First-principles data

- LaYCuZn (F-43m, no. 216): PET-OMat-S (machine-learned potential) E_form -0.25 eV/atom
- CuAgIn2S2Se2 (P1): LAK (remark: doubtful: it includes the strain energy of another functional's geometry) E_form -0.67 eV/atom
- InAlPAs (R3m, no. 160): MS2 (remark: doubtful: it includes the strain energy of another functional's geometry) E_form -0.44 eV/atom
- GeAsSe (Pnna, no. 52): rVV10 E_form -0.15 eV/atom
- Sn5PbC4Ge2 (P1): DFT (LDA) E_form 0.80 eV/atom
- HfZr2Ta3Mn6 (Cmmm): DFT-PBEsol (remark: doubtful: it relaxed to a cell whose proportions differ from the given one's by over 8%) E_form -0.18 eV/atom
- CaHfIrAl (F-43m, no. 216): vdW-DF3-opt1 E_form -0.50 eV/atom
- CdHgSTe (Pmm2, no. 25): DFT-PBEsol E_form -0.31 eV/atom
- Sr6Sb2AsBr3 (C2/m, no. 12): r2SCAN+D3(BJ) (remark: doubtful: it includes the strain energy of another functional's geometry) E_form -1.84 eV/atom
- In2Ga2S3Se (R3m, no. 160): DFT (LDA) (remark: doubtful: it includes the strain energy of another functional's geometry) E_form -0.59 eV/atom
- Mg3HgSe2Te2 (P3m1, no. 156): DFT-HSE06 E_form -0.98 eV/atom
- ordered K2Se0.5Te0.5 (R-3m, no. 166): DFT-PBEsol E_form -1.04 eV/atom